According to MVS, YHf4Mn5 (P4/mmm) has a DOS near E_F (about ±0.2 eV) of 1.173 states/eV per atom, a DOS spin polarization near E_F of -43.68 % and a maximum local spin moment of 3.697 μ_B.